Calculated properties

| Formula | System | Functional | Mean bond distance of the stretching bonds [angstrom] |
|---|---|---|---|
| α-cristobalite SiO2(101) with 4.9 single silanols per nm² | band of the O-H stretch of hydrogen-bonded OH bonded to Si (2 modes per cell) at the reacting site before the step Hf-O-H* + SiH(NMe2)3 → Hf-O-SiH(NMe2)2* + HNMe2 (earlier: HfCl4 binds at O-H and loses Cl as HCl, then H2O replaces the grafted group's Cl with OH, releasing HCl (three times)), 1.6 nm² cell | rev-vdW-DF2 | 0.995 |